DFT results

Formula & System & Method & Remark & d_C-Si (new bond, final state) [Å] & d_Si-Ge (new bond, final state) [Å] \\
\hline
otherwise clean Si$_{0.5}$Ge$_{0.5}$(001)-(2×1) coherently strained to Si (−2.0% strain) & reaction SiH2CH3* → SiH2* + CH3* (decomposition of an adsorbed fragment; the group's CH3 moves to a surface Si atom that is two bonds from its site, and its Si atom bonds to a surface Ge atom that is two bonds from its site) at the two atoms of one dimer (Si-SiH2CH3 and Si-H), A = 2.36 nm² per surface cell & r²SCAN+rVV10 & a state with two lone dangling bonds may have a lower, spin-polarized form; one random arrangement of the alloy; the reference surface relaxed to a lower form & 1.88 & 2.46 \\